Ru5Pt (P-6m2) by r2SCAN+rVV10 => formation energy 0.01 eV/atom
orthorhombic CsKGaCl₅ (Imm2, #44) by r2SCAN+D3(BJ)-ATM => mean electron effective mass 0.65 m_e
vacancy-ordered double perovskite Rb2SnBr6 (Fm-3m) by PBEsol+D3 => volume 31.6 Å³/atom
trigonal CsHgInF₆ (P312, #149) by r²SCAN (remark: doubtful) => hole mass (harmonic mean over directions) 7.819 m_e